With optB86b-vdW, we obtain for a 5-layer stack of MoS2 in AbA BcB CaC BcB CaC stacking (site order: bottom to top, uppercase = anion) (remark: not checked against measurements) an interplanar spacing across the van der Waals gap between layers 1 and 2 from the bottom of 3.033 Å, an interplanar spacing across the van der Waals gap between layers 2 and 3 from the bottom of 3.032 Å, an interplanar spacing across the van der Waals gap between layers 3 and 4 from the bottom of 3.033 Å and an interplanar spacing across the van der Waals gap between layers 4 and 5 from the bottom of 3.035 Å.
Calculations on an 8-layer stack of WSe2 in AbA BcB CaC AbA BcB CaC AbA BcB stacking (sites lettered from the bottom, anions in capitals) with rev-vdW-DF2 (remark: not checked against measurements) yield an interplanar spacing across the van der Waals gap between layers 1 and 2 from the bottom of 3.181 Å, an interplanar spacing across the van der Waals gap between layers 2 and 3 from the bottom of 3.183 Å, an interplanar spacing across the van der Waals gap between layers 3 and 4 from the bottom of 3.184 Å, an interplanar spacing across the van der Waals gap between layers 4 and 5 from the bottom of 3.186 Å, an interplanar spacing across the van der Waals gap between layers 5 and 6 from the bottom of 3.184 Å and an interplanar spacing across the van der Waals gap between layers 6 and 7 from the bottom of 3.183 Å.
With optB86b-vdW, we obtain for a 5-layer stack of WS2 in AbA CaC AbA BcB CaC stacking (sites lettered from the bottom, anions in capitals) (remark: not checked against measurements) an interplanar spacing across the van der Waals gap between layers 1 and 2 from the bottom of 3.068 Å, an interplanar spacing across the van der Waals gap between layers 2 and 3 from the bottom of 3.066 Å, an interplanar spacing across the van der Waals gap between layers 3 and 4 from the bottom of 3.065 Å and an interplanar spacing across the van der Waals gap between layers 4 and 5 from the bottom of 3.067 Å.